Calculated properties

| Compound | System | Functional | Remark | co-adsorption energy of both molecules before reaction (negative if bound) [eV] | ΔE_rxn (separated reactants → separated products) [eV] | Minimum ΔE_rxn over the sites sampled (separated reactants → separated products) [eV] | Energy of the adsorbed products relative to the separated reactants, before desorption [eV] | Energy change on desorption of both gaseous products [eV] |
|---|---|---|---|---|---|---|---|---|
| a-SiO₂ with 4.1 OH/nm² | etch step (*O)Si(OH)3 + H2O(g) + H2O(g) → *OH + H2O(g) + Si(OH)4(g) (H2O breaking the last Si-O back bond, with a second H2O as the proton's relay; once the site has reacted with 1 H2O), at a site where one Si atom starts bonded to O at 1.61, O at 1.62, O at 1.63, O at 1.64 Å, 1.45 nm² cell | ωB97M-V//r2SCAN+rVV10 | not checked against measurements; one patch of a glass that a learned potential made; one site of one small amorphous model; the surface is metastable, as it has a lower form | -1.26 | 0.77 | 0.71 | -0.99 | 1.76 |